formula, symmetry, system, method, γ_surf [J/m²]
GdCuAl, P-62m, (11-20) surface, r²SCAN, 1.39
Ag8In7IrTe8Se8, C2, (100) surface, r2SCAN+rVV10, 0.44
RbSnS4 (rubidium tin sulfide), "P21/c, no. 14", (001)-oriented surface, r2SCAN+rVV10, 0.31
CaPt3 intermetallic, "Pm-3m, no. 221", (111)-oriented surface, r²SCAN, 1.23
ilmenite-type MgSnO3, R-3, (0001) surface, r²SCAN, 1.06
TiTaSi (titanium tantalum silicide), "Fddd, no. 70", (133)-oriented surface, r²SCAN, 2.51
Ca3ZnO (calcium zinc oxide), "Pm-3m, no. 221", (100)-oriented surface, r²SCAN, 0.63
CsCuO (cesium copper oxide), "Cmcm, no. 63", (100)-oriented surface, r2SCAN+rVV10, 0.34